{"formula": "Al3Pd2Y", "sg": "No. 191", "xc": "PET-OMat-S (machine-learned potential)", "heat of formation [eV atom⁻¹]": -0.85}